First-principles data

Conduction-band electrons in monoclinic lithium zirconate (C2/c) was studied in r2SCAN + SOC, where its 600 K Seebeck coefficient when doped to 1e+18 carriers per cubic centimeter equals -596 uV/K, its 600 K Seebeck coefficient when doped to 1e+19 carriers per cubic centimeter equals -400 uV/K, its 600 K Seebeck coefficient when doped to 1e+20 carriers per cubic centimeter equals -217 uV/K and its 600 K Seebeck coefficient when doped to 1e+21 carriers per cubic centimeter equals -99 uV/K.

Within r2SCAN, Ca2ZnAsP (Cmc21) is found to have a second-order elastic constant C44 of 33.6 GPa, a second-order elastic constant C55 of 44.2 GPa and a second-order elastic constant C66 of 43.4 GPa.

Within r2SCAN, MgPdPt4Sb (P4/mmm) is found to have an energy below which phonons contribute half of the electrical resistivity at 77 K of 10 meV.

ZnGeAsP (Cc) was studied in r2SCAN, where its calculated min. direct gap equals 1.21 eV.